## third transition state in the aqueous cleavage of the Ga-O bond of Ga(OH)2(H2O)-OSi(OH)3 (a cluster model of a silicate of Ga) by H3PO4, 3 further explicit waters, etchant at 1 mol/L, a path on which the metal first binds the new group; at this point: H transfer
ωB97M-V/SMD//B3LYP-D4 results
Wiberg bond index of the Ga–O bond to the leaving group: 0.41
intrinsic atomic orbital (IAO) charge on the Ga center: 1.30 e
leaving O atom charge (IAO): -0.92 e